Compound & Space group & Case & Functional & Remark & Result \\
\hline
MgPt6Ti & #123 & - & vdW-DF-cx & - & N(E) within ~0.2 eV of EF 0.654 states/eV per atom \\
Co3Ge2S2 & #166 & - & LDA & - & N(E) within ~0.2 eV of EF 0.635 states/eV per atom; spin polarisation near the Fermi level 10.86 %; largest local magnetic moment (spin contribution) 0.127 Bohr magnetons \\
GaZr & #63 & - & PBEsol & - & N(E) within ~0.2 eV of EF 0.608 states/eV per atom; mean carrier speed at the Fermi energy 4.083 10⁵ m/s \\
FePt3 & #166 & in the MoPt3 lattice & r2SCAN & - & N(E) within ~0.2 eV of EF 0.843 states/eV per atom; mean carrier speed at the Fermi energy 4.862 10⁵ m/s; spin polarisation near the Fermi level -23.90 %; VRH shear modulus G 61.29 GPa; E_VRH 166.1 GPa; elastic stiffness c11 323.5 GPa \\
FeLi4P2 & #71 & - & HSE06 & - & N(E) within ~0.2 eV of EF 0.201 states/eV per atom; spin polarisation near the Fermi level 8.42 %; largest local magnetic moment (spin contribution) 3.026 Bohr magnetons \\
Ba3MgSr5 & #44 & (010) biaxial strain, ε = +0.75% & PBEsol & - & N(E) within ~0.2 eV of EF 1.089 states/eV per atom; E_strain 0.269 meV atom⁻¹; mean in-plane normal stress in the tension-positive convention 0.125 GPa \\
Hf5W2 & R-3m & - & AM05 & doubtful: the cells may differ in a second way, such as a distortion that only some of them made, so their differences needn't come from the stated change & N(E) within ~0.2 eV of EF 1.460 states/eV per atom \\
ZrCo5 & F-43m & -3.6% uniaxial strain along [111], other dimensions held & HSE06 & - & N(E) within ~0.2 eV of EF 0.357 states/eV per atom; spin polarisation near the Fermi level -8.18 %; largest local magnetic moment (spin contribution) 1.863 Bohr magnetons \\